{"compound": "[Ba(C2H6O7P2)(H2O)7] in water", "system": "tricapped trigonal prismatic, singlet, ligand bound by 2 phosphoryl O, protonated at alcohol O and phosphoryl O ×2; ligand, in any protonation state: 1-hydroxyethane-1,1-diphosphonate", "method": "ωB97M-V/SMD//B3LYP-D4 with no outer waters", "Ba partial atomic charge (IAO) [e]": 1.81, "IAO-based charge of coordinated 1-hydroxyethane-1,1-diphosphonate [e]": -1.75, "IAO charge per coordinated H2O (avg.) [e]": -0.01, "IAO charge on the most positive H [e]": 0.430}
{"compound": "unterminated α-Al2O3(0001)", "system": "recoil ejection of O from the surface, kick 50° from the outward normal at a random open azimuth to the O atom with 3 O-Al bonds to the surface, 0.14 Å below the highest atom, 1.37 nm² cell at 0 K", "method": "r²SCAN molecular dynamics", "remark": "not checked against measurements", "residual outward E_k of escaped O (est., E_recoil = 15.08 eV) [eV]": 1.40, "residual outward E_k of escaped O (est., E_recoil = 16.24 eV) [eV]": 2.72, "residual outward E_k of escaped O (est., E_recoil = 20.96 eV) [eV]": 5.83}
{"compound": "a-Ga-Zn-O (cation ratio Ga:Zn = 5:1)", "system": "Zn atom (neighbours O at 1.94, 1.99, 2.01, 2.04 and 2.41 Å; nearest metal Ga at 2.77 Å; 3.93 Å from the defect) at interstitial H (charge +1; as a hydroxyl; nearest metals Ga at 2.5 Å, Ga at 2.6 Å, Ga at 2.6 Å, Ga at 2.7 Å and Ga at 3.3 Å)", "method": "HSE06 ΔSCF on r²SCAN geometries", "remark": "not checked against measurements; a learned potential made the glass; includes a lasting rearrangement of the glass; without the cell's charged background, about 0.2 eV higher per unit of positive charge", "core-electron binding energy shift ΔCEBE of Zn 2p from the Zn mean in the defect-free film [eV]": -0.48}
{"compound": "initial complex formed between In(CH3O)2(CH3) and CH3OH in the gas phase before protolytic cleavage to In(CH3O)3 and CH4", "system": "spin singlet", "method": "ωB97X-D3(BJ)", "r_H–C (bond formed during the reaction) [Å]": 4.02, "Mayer bond order of the H–C bond formed in the reaction": 0.00}
{"compound": "gas-phase ion-pair formation e⁻ + TeCl(NEt2) → Te(NEt2)⁺ + Cl⁻ + e⁻", "method": "ωB97M-V//ωB97X-D3(BJ)", "remark": "not checked against measurements; a ground state's spin is unsure; spin-contaminated", "thermodynamic threshold (T = 0 K) [eV]": 6.48}
{"compound": "amorphous Ga-Zn oxide (Ga:Zn = 1:2)", "system": "O atom (neighbours Zn at 1.91 Å (which has 4 O), Ga at 1.95 Å (5 O), Zn at 2.01 Å (4 O), Zn at 2.02 Å (5 O)), defect-free, quenched sample 4, 1 eV broadening, energy scale calibrated to ZnO's measured peak", "method": "LAK with a full core hole on r²SCAN geometries", "remark": "not checked against measurements; a learned potential made the glass", "O K-edge absorption cross section at the 1st of 4 peaks [Mb]": 1.12, "oxygen K-edge photoabsorption cross section at peak 2 of 4 [Mb]": 0.86, "oxygen K-edge X-ray absorption cross section at peak 3 of 4 [Mb]": 0.75, "photoabsorption cross-section σ at O K-edge peak 4 of 4 [Mb]": 0.49}
{"compound": "wurtzite-structure GaN containing 4.17 at.% strontium and 4.17 at.% tin relative to total cations", "system": "zero pressure, single Ga44Sr2Sn2N48 SQS realization, lowest switching path found with all atoms free to move independently, 48 f.u.", "method": "LDA", "remark": "not checked against measurements", "energy barrier for polarization reversal [meV per formula unit]": 104.1}
{"compound": "interstitially incorporated O close to where an amorphous Al2O3 film meets bixbyite-phase In2O3(001)", "system": "interface 1, depth 5.0 Å into a-Al2O3, CN(Al) = 2 and CN(O) = 1 for charge 0, CN(Al) = 3 for charge -2", "method": "HSE06", "remark": "one site in one model; its depth differs with its charge; this method missed its lab check; includes rebonding", "offset ΔQ of the potential energy minima in the configuration coordinate diagram, 0/-2 [amu^½ Å]": 22.7}
{"compound": "the gas-phase abstraction SiH(N(CH3)2)3 + NH2 → Si(N(CH3)2)3 + NH3", "method": "transition-state theory with Eckart tunneling on PW6B95-D3(BJ)//ωB97X-D3(BJ)", "log10 of the bimolecular rate constant in cm³/(molecule·s) at 100 °C (high-pressure limit)": -13.0, "log10 of the bimolecular rate constant in cm³/(molecule·s) at 200 °C (high-pressure limit)": -12.9, "log10 of the bimolecular rate constant in cm³/(molecule·s) at 300 °C (high-pressure limit)": -12.8, "log10 of the bimolecular rate constant in cm³/(molecule·s) at 400 °C (high-pressure limit)": -12.8}
{"compound": "H-terminated Ge(111) (one H per surface Ge atom)", "system": "etch step (*Ge)GeCl3 + H2O(g) → *GeH + GeCl3(OH)(g) (H2O breaking the last Ge-Ge back bond), 1.25 nm² surface cell", "method": "r²SCAN+rVV10", "Ge-O distance at the transition state (a bond that the reaction forms) [Å]": 1.91, "Ge-H distance at the transition state (a bond that the reaction forms) [Å]": 1.95, "scissile O–H bond length in the transition structure [Å]": 1.11, "TS bond distance of the Ge–Ge bond cleaved in the reaction [Å]": 3.45, "lower bound on the wavenumber of the unstable (imaginary) mode at the TS [cm-1]": 543}
{"compound": "freestanding (101)-oriented rutile TiO2 (P42/mnm) film 6 cation layers thick", "system": "2×1 cell (50 Å²), 1 O on each side, each exchanged for 2 Cl", "method": "r²SCAN+rVV10", "remark": "not checked against measurements", "size of the in-plane polar shift between the cation and anion sublattices in the middle of the film [Å]": 0.030, "absolute out-of-plane polar displacement of the cations with respect to the anions at mid-film [Å]": 0.000}
{"compound": "wurtzite gallium(III) nitride", "space_group": "P63mc", "system": "substitutional Ca impurity at the Ga site next to a substitutional P impurity at the N site, lowest formation energy configuration for each q", "method": "DD-r²SCAN", "remark": "the pair may not be bound; not checked against measurements", "minimum eigenvalue of the elastic dipole tensor P(q = -1), electron chemical potential at the VBM (positive for a defect that expands the host) [eV]": 26.2, "median eigenvalue of P_ij for q = -1 and E_F = E_v (positive = lattice expansion) [eV]": 34.3, "largest principal value of the elastic dipole tensor in charge state -1 with the Fermi level at the VBM (positive for lattice expansion) [eV]": 34.3}
{"compound": "F_i defect in amorphous In-Ga oxide, cation ratio In:Ga = 2:1", "system": "site where it relaxes to a fluoride ion in the -1 charge state, F coordinated to Ga (1.98 Å) and In (2.26 Å), Fermi level at the CBM, relative to ½F2", "method": "HSE06 (relaxed in HSE06)", "remark": "a learned potential made the glass; not checked against measurements; one site in one model", "charged-state formation energy (q = -1) [eV]": -2.93}
{"compound": "dissociation of adsorbed RhCl3 into adsorbed RhCl2 and Cl on C2H5-precovered Al/Rh-terminated RhAl(110) (4.9 C2H5/nm²)", "system": "surface cell area 1.01 nm²", "method": "rev-vdW-DF2", "remark": "the layer rearranges into a higher form than its reference, and a lower one may exist; further bonds break past the saddle", "Rh–Cl distance in the transition state, breaking bond [Å]": 2.81, "transition-state imaginary-mode wavenumber with immobile slab atoms, sign dropped [cm-1]": 115, "q_Bader(ads) at the TS [e]": -1.99, "ΔZPE‡ (forward) [eV]": -0.04}
{"compound": "bulk ScF3", "space_group": "Pm-3m", "system": "etch reaction ScF3(s) + 2 Hdmae(g) → ScF(dmae)2(g) + 2 HF(g) (dmae = 2-dimethylaminoethoxide)", "method": "rev-vdW-DF2//r²SCAN+rVV10", "remark": "only r2SCAN+rVV10 has a lab check's verdict", "overall reaction energy per removed atom [eV]": 2.77}
{"compound": "amorphous 1:2:1 indium-gallium-zinc oxide", "system": "O atom (bonded to 2 In and 2 Ga; 3.50 Å from the defect) at an O vacancy holding two H (charge 0; as two H on metals; the missing O was bonded to 2 In, 1 Ga and 1 Zn; nearest metals Zn at 2.1 Å, In at 2.2 Å, Ga at 2.3 Å, In at 2.4 Å and In at 3.3 Å)", "method": "LAK on r²SCAN geometries", "remark": "such values missed their lab check; a learned potential made the glass", "¹⁷O NMR quadrupolar coupling parameter C_Q [MHz]": 1.94}
{"compound": "a C dangling bond (backed by three Si) near the interface of SiO2 on the polar faces of 4H-SiC", "system": "0.8 Å into the 4H-SiC from interface 2, the C face, (000-1), of 4H-SiC against SiO2, total charge -1, reaction: C-H + H in a bond of the channel → bare C + H2", "method": "HSE06", "remark": "one path at one site in one model; the bonds that change differ from those named; more than one step, with one saddle converged; only one step of a longer route, starting from an intermediate; the bond breaks after this top; this method missed its lab check", "energy of the transition state relative to the neutral dangling bond alone, H2 in the gas and an electron at the conduction edge of 4H-SiC [eV]": 0.88}
{"compound": "[Ce(CH4N2O)(H2O)7]³⁺ in aqueous solution", "system": "dodecahedral, doublet, ligand bound by 1 carbonyl O; ligand, in any protonation state: urea", "method": "ωB97M-V/SMD//B3LYP-D4 with no outer waters", "highest occupied orbital eigenvalue ε_H [eV]": -9.263, "E(LUMO) (may correspond to a diffuse state) [eV]": 0.178, "implicit solvation energy [kJ mol⁻¹]": -1745.1, "total dipole moment (COM origin) [D]": 12.24}
{"compound": "Si diffusion along the Σ7 (321)[-111] symmetric tilt grain boundary in bcc Mo", "method": "PBEsol", "remark": "the same calculation in r2SCAN missed its lab check", "substitutional Si energy relative to the most stable Si site there [eV]": 0.00, "energy of the Si_Mo–V_Mo pair relative to the most stable Si state there [eV]": 1.29, "relative energy of the Si interstitial or interstitialcy, referenced to the most stable Si state there [eV]": 0.91}
{"compound": "copper (Cu)", "space_group": "Fm-3m", "system": "(111) cleavage through a layer of interstitial B, boron sheet concentration 4.52/nm², equivalent to 1 in every 4 primitive planar cells, neutral supercell, split at an interlayer distance of 2.06 Å and then relaxed, B on the exposed face", "method": "r2SCAN", "Bader charge on B [e]": -0.23}
{"compound": "amorphous TiSi2O6 network", "system": "one NO molecule, at one cell's bottleneck, in a ring of 7 Si and 7 O atoms, centred 1.76 Å from the nearest atom of the undisturbed glass, closest contact N to O 2.48 Å", "method": "r²SCAN+rVV10", "remark": "a learned potential made the glass; the search can miss sites where the gas takes an electron or reacts", "jump length across the barrier [Å]": 6.3, "largest net host-atom displacement for the hop across the barrier [Å]": 0.7, "barrier height of that single hop above the higher of its two minima, at coarser numerical settings [eV]": 0.79, "ΔE‡ for that one hop from the deeper to the shallower site (coarser settings) [eV]": 0.97}
{"compound": "diffusion of the Si self-interstitial along the (103)[010] symmetric tilt grain boundary in C11b MoSi2", "method": "r2SCAN", "remark": "not checked against measurements", "segregation energy of the defect from the MoSi2 lattice interior (negative = trapped at the boundary) [eV]": -0.12}
{"compound": "WC", "space_group": "P-6m2", "system": "WC-type structure, in shear on (11-22) along [-1-123], other stresses relaxed", "method": "r2SCAN", "minimum phonon frequency over q-points commensurate with a small supercell at a shear strain of 24.5% (excluding acoustic modes at Γ, imaginary given as negative) [THz]": 3.28}
{"compound": "the reaction Rh(cyclo[CCHCHCHCH])(cod)* → Rh(cod)* + cyclo[CCHCHCHCH]* on Rh(100)", "system": "cod: 1,5-cyclooctadiene", "method": "r²SCAN+rVV10//rev-vdW-DF2", "remark": "this method puts whole depositions too far uphill; an adsorbate's ring lies on the surface, and has nearly left its metal", "Δ_rE for separately adsorbed species [eV]": 0.62}
{"compound": "amorphous In-Zn oxide (In:Zn = 1:2)", "system": "O atom (bonded to 2 In and 2 Zn; to 1 In and 3 Zn without the defect; 2.72 Å from the defect) at an O vacancy with one H 3.9 Å away (charge -1; as H on metal; the missing O was bonded to 1 In and 3 Zn; the metals nearest to the vacant site are In at 1.7 Å, Zn at 1.8 Å, In at 2.4 Å, In at 2.5 Å and Zn at 3.2 Å)", "method": "r2SCAN", "remark": "not checked against measurements; a learned potential made the glass; it may ionize in a larger cell; metals trap two of the electrons, and in HSE06 such forms are almost never as stable as charge +1; includes a lasting rearrangement of the glass; without the cell's charged background, about 0.2 eV higher per unit of positive charge; with the core hole its sign may differ", "ΔE_B(O 1s, initial state) with respect to the pristine-film O average [eV]": -0.31, "defect-induced initial-state shift in the O 1s binding energy of the same atom [eV]": -0.18}
{"compound": "amorphous 2:1:3 indium-gallium-zinc oxide", "system": "Zn atom (bonded to 4 O; 3.46 Å from the defect) at an O vacancy holding one H (charge +1; as H on metal; the missing O was bonded to 1 In, 1 Ga and 2 Zn; nearest metals Zn at 1.8 Å, Zn at 1.9 Å, In at 2.2 Å, Ga at 2.3 Å and Zn at 3.4 Å)", "method": "r2SCAN", "remark": "such values missed their lab check; a learned potential made the glass", "electric quadrupole interaction constant C_Q(⁶⁷Zn) [MHz]": 23.9, "EFG tensor asymmetry": 0.12}
{"compound": "(001)-oriented monoclinic HfO2 after surface hydroxylation (7.6 × 10¹⁴ OH/cm² in bridging sites)", "system": "Hf atom (bonded to 4 N, and to 2 O of the surface) of intact adsorbed Hf(NMe2)4, coverage 0.95 × 10¹⁴ cm⁻²", "method": "HSE06 ΔSCF on r²SCAN+rVV10 geometries", "remark": "not checked against measurements; at best metastable, as a reacted form is lower; less sure for a transition metal in a compound", "ΔBE(Hf 4f7/2) vs. Hf bound to 4 N in Hf(NMe2)4(g) [eV]": 0.66}
{"compound": "the reaction Ru(chd)(CO)3* → Ru(cyclo[CH2CHCHCHCHCH])(CO)3* + H* on Ru(10-15) precovered with 5.9 O per nm²", "system": "1.69 nm² cell, chd: 1,3-cyclohexadiene", "method": "optB88-vdW//rev-vdW-DF2", "remark": "the same calculation in rev-vdW-DF2 missed its lab check on clean surfaces' barriers; the layer rearranges into a higher form than its reference, and a lower one may exist; the search may have missed a lower arrangement of the layer; the clean surface was searched harder than the layer; it binds differently on the clean surface", "transition-state destabilisation relative to the clean surface, both energies referenced to the gas (positive = less stable) [eV]": 1.71}
{"compound": "perovskite BaTiO3 supercell of 8 formula units with 1 Ti replaced by Sc and another 1 by Nb", "system": "lowest-energy ordering found, stress-free Cm structure, pseudocubic setting with a ≤ b ≤ c, clamped single-domain response at 0 K", "method": "LDA", "remark": "the same calculation in r2SCAN+rVV10 missed its lab check; seems to include a switch that may be irreversible; the cell is polar, so this may be a frozen ferroelectric's response", "relative permittivity ε_r in the b direction from the D–E chord between ±1 MV/cm": 189, "P_ind along b (E = 1 MV/cm, stiffer sense) [μC cm⁻²]": 6.20, "W_st (1 MV/cm, E ∥ b, stiffer sense) [J/cm³]": 2.83, "electric-field-induced polarisation under 1 MV/cm in the more polarisable sense of the b axis [μC cm⁻²]": 27.14, "energy storage density at 1 MV/cm along b, in the softer direction [J/cm³]": 2.97}
{"compound": "conversion of adsorbed Ru(C2H5)Cl(CO)3 and adsorbed hydrogen into adsorbed RuCl(CO)3 and adsorbed C2H6 on Al/Ru-terminated RuAl(110)", "method": "harmonic transition-state theory on rev-vdW-DF2", "remark": "this method missed its lab check on barriers", "log10 of the backward rate constant in site⁻¹ s⁻¹ at 300 °C and unit coverages": -3.6}
{"compound": "h-boron nitride", "system": "substitutional O impurity at the N site next to a substitutional O impurity at the N site, at the measured lattice, charge +1, spin 1/2, about Cs symmetry, nucleus: O with 3 B at 1.45 to 1.56 Å, part of the defect, 1.56 Å from the atom with the most spin, mean of 2 alike", "method": "HSE06", "smallest-magnitude principal value of the ¹⁷O hyperfine tensor [MHz]": -59.9, "¹⁷O principal hyperfine coupling constant (middle by magnitude) [MHz]": -60.3, "largest-magnitude principal value of the ¹⁷O hyperfine tensor [MHz]": -80.1, "A_iso^core(¹⁷O) [MHz]": 3.52}
{"compound": "hafnium orthosilicate (HfSiO4)", "space_group": "I41/amd", "system": "substitutional Cu impurity at the Hf site, charge +1, spin 2, about C1 symmetry, nucleus: O with 1 Si at 1.63 Å, 1 Cu at 1.97 Å and 1 Hf at 2.28 Å, 1.97 Å from the atom with the most spin", "method": "DD-PBE0 on HSE06 geometries", "remark": "a lower, rearranged state exists; the sign means little, as η is near 1", "e²qQ/h for ¹⁷O [MHz]": 4.77}